First-principles data

1. orthorhombic nickel monosilicide (Pnma, #62), MnP-type phase, lattice parameters b < a < c, shear deformation in the (101)[010] system with relaxation of the other stresses: PBEsol (remark: not well converged with the k-mesh, so an early peak may not be real) true shear stress (at 1.4% shear strain) 1.79 GPa, true shear stress (at 3.5% shear strain) 4.46 GPa, true shear stress (at 7% shear strain) 8.69 GPa, true shear stress (at 8.8% shear strain) 10.5 GPa, true shear stress (at 10.5% shear strain) 12.0 GPa, true shear stress (at 11.4% shear strain) 12.5 GPa
2. silicon (Fd-3m, #227), ordered As-for-Si substitution (1 per 8 Si sites), P-43m Si$_{7}$As cell, zero net charge, (111)[11-2] shear deformation with all other strains free to relax: PBEsol true shear stress (at 1.4% shear strain) 0.34 GPa, true shear stress (at 3.5% shear strain) 0.72 GPa, true shear stress (at 7% shear strain) 1.23 GPa, true shear stress (at 10.5% shear strain) 1.78 GPa, true shear stress (at 14% shear strain) 2.11 GPa, true shear stress (at 17.5% shear strain) 2.67 GPa
3. cubic gold (Fm-3m, #225), shear plane (110), shear direction [001], remaining stresses zero: r²SCAN (remark: past the first instability in r2SCAN) true shear stress (at 10.5% shear strain) 1.97 GPa, true shear stress (at 12.2% shear strain) 2.08 GPa, true shear stress (at 14% shear strain) 2.12 GPa, true shear stress (at 15.8% shear strain) 2.07 GPa, true shear stress (at 17.5% shear strain) 1.98 GPa
4. hexagonal aluminum nitride (P6$_{3}$mc, #186), wurtzite, (10-10)[0001] shear, all other stress components relaxed: RPBE true shear stress (at 1.4% shear strain) 1.54 GPa, true shear stress (at 3.5% shear strain) 3.86 GPa, true shear stress (at 7% shear strain) 7.68 GPa, true shear stress (at 10.5% shear strain) 11.4 GPa, true shear stress (at 14% shear strain) 15.0 GPa, true shear stress (at 17.5% shear strain) 18.3 GPa
5. cubic tantalum (Im-3m, #229), shear plane (123), shear direction [11-1], remaining stresses zero: r²SCAN true shear stress (at 11.4% shear strain) 4.63 GPa, true shear stress (at 12.2% shear strain) 4.69 GPa, true shear stress (at 14% shear strain) 5.39 GPa, true shear stress (at 17.5% shear strain) 7.43 GPa, true shear stress (at 21% shear strain) 9.21 GPa, true shear stress (at 23% shear strain) 9.61 GPa
6. hexagonal tantalum nitride (P-6m2, #187), WC-type, (0001)[1-100] shear, other stress components relaxed: PBEsol true shear stress (at 1.4% shear strain) 3.56 GPa, true shear stress (at 3.5% shear strain) 8.84 GPa, true shear stress (at 7% shear strain) 17.2 GPa, true shear stress (at 10.5% shear strain) 24.2 GPa, true shear stress (at 12.2% shear strain) 26.7 GPa, true shear stress (at 14% shear strain) 28.3 GPa
7. cubic palladium (Fm-3m, #225), shear plane (111), shear direction [11-2], remaining stresses zero: RPBE true shear stress (at 1.4% shear strain) 0.35 GPa, true shear stress (at 3.5% shear strain) 0.76 GPa, true shear stress (at 7% shear strain) 1.15 GPa, true shear stress (at 10.5% shear strain) 1.32 GPa, true shear stress (at 14% shear strain) 1.48 GPa, true shear stress (at 17.5% shear strain) 1.65 GPa
8. InP (F-43m), in shear on (111) along [1-10], other stresses relaxed: RPBE true shear stress (at 36.8% shear strain) 4.88 GPa, true shear stress (at 38.5% shear strain) 4.67 GPa
9. monoclinic gallium oxide (C2/m, #12), isostructural with β-Ga2O3, a > c > b, 104° between a and c, shear plane (001), shear direction [010], remaining stresses relaxed: RPBE true shear stress (at 1.4% shear strain) 0.48 GPa, true shear stress (at 3.5% shear strain) 1.15 GPa, true shear stress (at 5.2% shear strain) 1.60 GPa, true shear stress (at 6.1% shear strain) 1.72 GPa, true shear stress (at 7% shear strain) 1.76 GPa, true shear stress (at 7.4% shear strain) 1.72 GPa
10. La2O3 (P-3m1), A-type structure, in shear on (0001) along [-12-10], other stresses relaxed: r²SCAN (remark: the structure may change to another form before the highest stress; the indices depend on the axes' setting, which may be turned 180° about c from the usual one) true shear stress (at 24.5% shear strain) 5.04 GPa, true shear stress (at 28% shear strain) 5.08 GPa, true shear stress (at 31.5% shear strain) 5.12 GPa, true shear stress (at 35% shear strain) 5.24 GPa, true shear stress (at 38.5% shear strain) 5.39 GPa, true shear stress (at 42% shear strain) 5.55 GPa
11. Al3Sc (Pm-3m), L12 structure, in shear on (111) along [1-10], other stresses relaxed: r²SCAN true shear stress (at 19.9% shear strain) 8.37 GPa, true shear stress (at 21% shear strain) 8.37 GPa, true shear stress (at 22.8% shear strain) 8.05 GPa, true shear stress (at 24.5% shear strain) 6.81 GPa
12. cubic iron (Im-3m, #229), shear plane (112), shear direction [-1-11], remaining stresses zero: PBEsol (remark: functionals differ widely for this metal) true shear stress (at 1.4% shear strain) 1.23 GPa, true shear stress (at 3.5% shear strain) 2.93 GPa, true shear stress (at 7% shear strain) 5.42 GPa, true shear stress (at 10.5% shear strain) 7.26 GPa, true shear stress (at 14% shear strain) 8.22 GPa, true shear stress (at 17.5% shear strain) 8.76 GPa
13. tetragonal zirconia (P4$_{2}$/nmc, #137), tetragonal structure, in shear on (010) along [100], other stresses relaxed: r²SCAN (remark: past the first instability in r2SCAN) true shear stress (at 22.8% shear strain) 22.6 GPa, true shear stress (at 24.5% shear strain) 20.8 GPa
14. hexagonal gallium nitride (P6$_{3}$mc, #186), wurtzite-type, shear along [1-100] on (0001) superimposed on a constant 4 GPa hydrostatic pressure, other stresses relaxed, stress and strain excluding the hydrostatic preload: r²SCAN true shear stress (at 21% shear strain) 17.1 GPa, true shear stress (at 24.5% shear strain) 18.8 GPa, true shear stress (at 28% shear strain) 20.1 GPa, true shear stress (at 31.5% shear strain) 21.0 GPa, true shear stress (at 33% shear strain) 21.1 GPa, true shear stress (at 35% shear strain) 20.9 GPa
15. cubic copper (Fm-3m, #225), shear plane (111), shear direction [11-2], remaining stresses zero: RPBE true shear stress (at 14% shear strain) 1.98 GPa, true shear stress (at 15.8% shear strain) 1.94 GPa, true shear stress (at 17.5% shear strain) 1.86 GPa
16. cubic carbon (Fd-3m, #227), (111)[11-2] shear superimposed on a constant hydrostatic tensile stress of 2 GPa, other stress components relaxed, stress and strain relative to the hydrostatic state: RPBE true shear stress (at 1.4% shear strain) 6.63 GPa, true shear stress (at 3.5% shear strain) 16.3 GPa, true shear stress (at 7% shear strain) 31.3 GPa, true shear stress (at 10.5% shear strain) 45.0 GPa, true shear stress (at 14% shear strain) 57.2 GPa, true shear stress (at 17.5% shear strain) 67.7 GPa